Calculated properties

tetragonal RuRh (P4/nmm) / SevenNet-0 (machine-learned potential) / atomic volume: 14 Å^3/atom
trigonal NbRuMo4 (P3m1) / DFT (r2SCAN) / room-temperature resistivity: 35 μΩ-cm